| formula | symmetry | functional | remark | result |
|---|---|---|---|---|
| Li$_3$Y$_2$NpS$_6$ | No. 12 | r²SCAN | - | modulus of the Np atomic spin moment with SO coupling 3.47 μB |
| GaPSe$_4$ | No. 14 | r2SCAN+rVV10 | - | effective mass of electrons 1.00 m₀ |
| PtGa$_3$ | No. 63 | r²SCAN | - | interband contribution to ε$_2$ at 3 eV 21; interband contribution to ε$_2$ at 5 eV 7.6 |
| Cu$_2$PO$_4$ | No. 2 | r²SCAN | - | number of electrons in occupied 3d states per Cu atom 9.4; E$_F$-referenced center of mass of the occupied Cu 3d partial DOS -2.16 eV; number of electrons in occupied 3p states per P atom 1.1; E$_F$-referenced center of mass of the occupied P 3p partial DOS -7.50 eV; number of electrons in occupied 2p states per O atom 5.1; E$_F$-referenced center of mass of the occupied O 2p partial DOS -5.40 eV |
| CaFe$_4$As$_3$ | No. 62 | r²SCAN | - | C44 56.2 GPa; C55 25.3 GPa; C66 39.2 GPa |
| K2PaOsO6 | Fm-3m | r²SCAN | - | average spin moment m$_s$ per Os site including the moments it induces 2.81 μB |
| VFe$_2$B$_4$ | No. 71 | r²SCAN | - | calculated bandgap 0.0 eV |
| Rb$_2$PaNp$_3$O$_{12}$ | No. 1 | r²SCAN | - | energy above the convex hull 53 meV atom⁻¹; crystal binding energy relative to isolated atoms 6.16 eV per atom; density 6.09 g/cm^3; ΔH$_f$ (incl. SOC) -3.143 eV per atom |
| SmN | Fm-3m | r2SCAN shifted to the HSE06 gap | 4f levels left out | n(0) 3.44; ε$_∞$ 11.8; refractive index n (λ = 589 nm) 2.76; direct absorption edge (α = 1 μm⁻¹) 0.88 eV; calculated absorption threshold measured from the band-gap energy 0.23 eV; direct absorption edge (α = 10 μm⁻¹) 0.97 eV |
| Y$_4$TeSe$_2$S | No. 10 | r²SCAN | - | C11 122 GPa; C12 53.8 GPa; C13 56.6 GPa; C22 125 GPa; C23 58.7 GPa; C33 120 GPa |
| Ba$_5$Au$_2$N$_2$ | No. 12 | r2SCAN+rVV10 | - | Ba–N nearest-neighbor distance 2.42 Å; NN Au–Au separation 2.81 Å |
| Sr$_3$CoRhO$_6$ | No. 15 | HSE06 | - | largest unsigned sphere-projected magnetic moment among cobalt sites 2.66 μB; largest unsigned sphere-projected magnetic moment among rhodium sites 0.57 μB |